Calculated properties

According to PBEsol on HSE06 geometries, the Co_Al defect in AlN (aluminum nitride) (charge -2, spin 1, about C1 symmetry, nucleus: Al with 4 N at 1.88 to 1.89 Å, 5.02 Å from the atom with the most spin) (remark: the isotropic part lacks core polarization) has an isotropic component of the aluminum-27 hyperfine interaction of 3.91 MHz and a ²⁷Al dipolar hyperfine coupling b (A∥ = a_iso + 2b) of 0.41 MHz.